Simulation summary

Within LDA (VWN), Au substituting for Cu (8-fold site) in CaCu5-type LaCu5 [P6/mmm] (10% Au) is found to have a DOS within ~0.4 eV of EF of 0.588 states/eV per atom.

A neutral Ca vacancy in CaPd2P2 [I4/mmm] (25-atom cell) was studied in DFT-PBEsol, where its DOS within ~0.4 eV of EF equals 0.423 states/eV per atom.

NbWAlC [P-6m2, No. 187] was studied in DFT (LDA), where its DOS within ~0.4 eV of EF equals 0.446 states/eV per atom.

A neutral Si vacancy (V_Si) (site 6 of 6) in Si6CGe5 [P3m1, No. 156] (36-atom cell) was studied in DFT (LDA), where its DOS within ~0.4 eV of EF equals 0.167 states/eV per atom.